DFT results

r2SCAN+D3(BJ) predicts that the neutral V(Ge) defect in MgRh4Zn2Ge in P4/mmm, #123 (32-atom simulation cell) has a mean density of states in a window of roughly ±0.4 eV centred on EF of 0.458 states/eV per atom.
HSE06 gives Zr2Ni3Ir in R-3m, #166 (remark: doubtful: it includes the strain energy of another functional's geometry) a ΔEf of -0.52 eV per atom.
HSE06 gives the neutral V(P) defect in MgBe2P2 in P-3m1, #164 (pure-element reservoirs, 45-atom supercell) (remark: doubtful: it includes the strain energy of another functional's geometry) a ΔEf of 4.17 eV.
HSE06 predicts that a (11-20)-oriented BaBePH surface in P3m1, #156 (13.9 Å thick layer) has an IP of 4.03 eV.
r2SCAN predicts that a (10-10)-oriented La3RhPt2Sn3 surface in P-62m, #189 (6.6 Å thick layer) has a nearest-neighbor distance averaged over all atoms of 2.876 Å, an extent of the slab's atomic coordinates along the surface normal of 5.173 Å and a shortest interatomic distance of 2.689 Å.
PBEsol predicts that the Zn(Sn) defect (site 1 of 2) in Mn2FeSn3 in Cmmm, #65 (1 out of 18) has a mean density of states in a window of roughly ±0.4 eV centred on EF of 0.559 states/eV per atom, a spin polarization near EF of -36.29 %, a net spin magnetic moment per cell of 36.71 μ_B and a largest atomic spin magnetic moment of 2.471 μ_B.
TASK predicts that a (100)-oriented AuAsO4 surface in I-4, #82 (12.1 Å thick layer) has a computed electronic band gap of 2.24 eV.
r2SCAN predicts that the (010) surface of SrBiO2Cl in P21/m (6.3 Å film) has a surface energy γ of 0.57 J/m².